formula & symmetry & case & method & remark & nearest-neighbour Y–O distance, charge state +1 [Å] & Y displacement from the ideal lattice site, charge state +1 [Å] \\
\hline
GaInO$_{4}$Zn & R3m, no. 160 & Ga-site Y & DFT-r2SCAN & this charge state isn't settled & 2.10 & 0.04 \\